formula	space group	system	method	calculated bandgap [eV]
In<sub>3</sub>Au<sub>2</sub>Sb<sub>5</sub>	#12	on the lattice of In3Ga2Sb5	r2SCAN	0.00
WMoO6	-	sheet, +1% biaxial strain in its plane	PBE0@PBE	3.78
TaPt<sub>2</sub>Ni	#119	-	SCAN	0.00
C2N4O4S3	C2/c	-3% biaxial strain in the (001) plane, other dimensions held	r²SCAN+rVV10	1.76